1. cubic Fe in Im-3m, cubic, pure shear stress on the (110) plane in the [1-10] direction: PBEsol distance between the Fe-Fe neighbours that the load stretches most (at 0% shear strain) 2.788 Å, distance between the Fe-Fe neighbours that the load stretches most (at 1.4% shear strain) 2.808 Å, distance between the Fe-Fe neighbours that the load stretches most (at 3.5% shear strain) 2.839 Å, distance between the Fe-Fe neighbours that the load stretches most (at 7% shear strain) 2.895 Å, distance between the Fe-Fe neighbours that the load stretches most (at 10.5% shear strain) 2.955 Å, distance between the Fe-Fe neighbours that the load stretches most (at 14% shear strain) 3.021 Å